How well do first-principles methods describe Cs2NiMnF6 (R-3m)?

Net moment: calculated: DFT-r2SCAN 0.5 μB/atom | lab: 0.24 μB (saturation moment per atom, 12R)